First-principles data

[HSE06+D3] AgGaP2Se6 (space group P-31c): theoretical minimum direct band gap = 1.44 eV, mass per unit volume = 5.32 g/cm3, formation energy with respect to competing phases = -20 meV atom⁻¹ [lab value: AgGaP2Se6 (α, orthorhombic, Pbca): band gap = 2.6 eV; AgGaP2Se6 (β, trigonal): density = 5.05 g/cm³ (calculated from lattice parameters, X-ray density)]
[r2SCAN+U] FeRbF6 (space group R-3): theoretical minimum direct band gap = 2.64 eV
[hybrid DFT (HSE06)] TaEu2PrO6 (space group P2_1/c) (remark: 4f levels left out): theoretical minimum direct band gap = 2.26 eV
[hybrid DFT (HSE06)] ordered Ga0.5Al0.5Sb (space group R3m): theoretical minimum direct band gap = 1.05 eV
[hybrid DFT (HSE06)] Ba2RbGeO4F (space group I4/mcm): theoretical minimum direct band gap = 5.97 eV
[DFT (r2SCAN)] CoAl(BO3)2 (space group P21/c): theoretical minimum direct band gap = 1.73 eV
[HSE06+D3] AgHg2GaSe4 (space group I-42m): theoretical minimum direct band gap = 0.65 eV, theoretical band-gap energy (incl. SOC) = 0.56 eV, mass per unit volume = 7.14 g/cm3, formation energy with respect to competing phases = 3 meV atom⁻¹
[hybrid DFT (HSE06)] BeLi6O4 (space group P4_2/nmc): theoretical minimum direct band gap = 7.15 eV
[hybrid DFT (HSE06)] MgSi2P2Cl2 (space group R3m): theoretical minimum direct band gap = 2.90 eV
[r2SCANh] TaBeNF4 (space group P4/nmm): theoretical minimum direct band gap = 3.08 eV, theoretical band-gap energy (incl. SOC) = 3.03 eV, mass per unit volume = 5.38 g/cm3, formation energy with respect to competing phases = 209 meV atom⁻¹
[r2SCANh] CdTa2O6 (cadmium metatantalate) (space group R3): theoretical minimum direct band gap = 4.22 eV, theoretical band-gap energy (incl. SOC) = 4.14 eV, mass per unit volume = 8.20 g/cm3, formation energy with respect to competing phases = 55 meV atom⁻¹
[hybrid DFT (HSE06)] Rb2LiGaF6 (space group Fm-3m): theoretical minimum direct band gap = 8.81 eV